DFT results

With detailed balance with unit sticking on r²SCAN+rVV10//rev-vdW-DF2, we obtain for SiO* on Mo(111) (remark: the same calculation in rev-vdW-DF2 missed its lab check on binding energies) a desorption rate constant at 200 °C, log10(k/s⁻¹) of -33.0, a desorption rate constant at 300 °C, log10(k/s⁻¹) of -24.4 and a desorption rate constant at 400 °C, log10(k/s⁻¹) of -18.4.